Simulation summary

## trigonal Fe5Ge (iron germanide) [P-3m1, No. 164], (11-20) face, thickness t = 6.0 Å
SOGGA results
work function Φ: 4.9 eV

## tetragonal Np2Se5 (neptunium selenide) [P4_2/nmc, No. 137]
rVV10 results
density of states within about 0.4 eV of the Fermi energy: 1.199 states/eV per atom
spin polarisation near the Fermi level: 87.69 %

## tetragonal Be2Zn3SSe4 [I-4m2, No. 119], substitutional P impurity at the S site, 1 of 5 replaced
HSE06 results
calculated widest band gap in the vicinity of the Fermi level: 1.952 eV
calculated occupied-unoccupied gap: 0.668 eV
total magnetic moment per cell: 1 μ_B
largest local magnetic moment (spin contribution): 0.345 μ_B

## hexagonal PdAu3Cu2In3 intermetallic [P-62m, No. 189]
PET-MAD-S 1.6 (machine-learned potential) results
remark: without LO-TO splitting
highest Γ-point phonon frequency: 194 cm^-1